{"compound": "Ir at an Ta site in a-Ru50Ta50", "system": "mean over sites", "method": "r²SCAN", "remark": "not checked against measurements; a learned potential made the glass; only 2 sites gave a value; sites were chosen for an easy hop of the host's atom", "barrier to hop into a neighbouring Ta vacancy [eV]": 1.71}
{"compound": "F-for-O substitution in amorphous In-Ga oxide with 1 In to every 1 Ga", "system": "at an O site originally bonded to Ga at 1.83 Å, In at 2.11 Å, In at 2.16 Å", "method": "HISS", "remark": "a learned potential made the glass; not checked against measurements; one site in one model", "reaction energy of filling the O vacancy (negative if favourable) (from ½F2, charge 0 when empty and +1 when filled, Fermi level at the conduction band minimum) [eV]": -4.51, "reaction energy of filling the O vacancy (negative if favourable) (from ½F2, charge +2 when empty and +1 when filled, Fermi level at the conduction band minimum) [eV]": -6.07}